Calculated properties

Formula & Symmetry & System & Theory & WF [eV] \\
\hline
Na2YbCdSb2 & Pmc2_1 & (001) facet, terminated by Cd over 2 Sb & r2SCAN+rVV10 & 4.09 \\
Ni2CuSn & Fm-3m & (111) surface, ending in half a plane of Cu over Ni & r2SCAN & 4.41 \\